Simulation summary

Q: What does HSE06@PBE give for the (010) face of monoclinic ordered In₀.₇₅Ga₀.₂₅P [#8] (d_slab = 4.1 Å)?
A: The electron affinity is 3.38 eV.

Q: What does DFT-PBEsol give for Sc substituting for Hf in HfPdSi [Pnma] (25% Sc)?
A: The a-axis lattice constant is 6.515 angstrom, the unit cell dimension b is 3.857 angstrom, the cell parameter along the c axis is 7.547 angstrom, the ⟨d⟩ from the doped site to its 15 NNs is 3.025 angstrom and the atomic volume change ΔΩ/Ω0 is 0.433 %.

Q: What does DFT-PBE give for the (112̄0) face of rhombohedral AgAl [#166] (d_slab = 8.9 Å)?
A: The electronic DOS in a window of about ±0.2 eV centered on the Fermi energy is 0.417 states/eV per atom.

Q: What does DFT-PBE give for Bi substituting for Se (6-fold site) in BaTiSe2H2 [Pmm2] (1 in 8) (remark: doubtful)?
A: The net μ_spin per cell is 0.169 μB and the maximum local spin moment is 0.037 μB.

Q: What does DFT (LDA) give for the (110) face of zinc-blende GaN [#216] (d_slab = 8.0 Å)?
A: The VBM depth below vacuum is 6.05 eV.
When GaN (P63mc) is measured, the ionisation energy is 7.5 eV (p-type; sum of electron affinity and band gap).

Task: estimate the DFT (LDA) result for a Zn dopant on a Pt site (Zn_Pt) in pyrite-type PtBi₂ (x_Zn = 12.5%).
Answer: electronic DOS in a window of about ±0.4 eV centered on the Fermi energy 0.410 states/eV per atom

Q: What does PBE+D3(BJ) give for an atomically thin sheet of monoclinic ZrSnSe₄ [#12] (2-layer)?
A: The E_vac − EF is 5.86 eV.

Q: What does DFT-PBE give for a Co dopant on a Li site (Co_Li) in NaCl-type LiH (1/27 substitution)?
A: The substitution energy is 1.21 eV.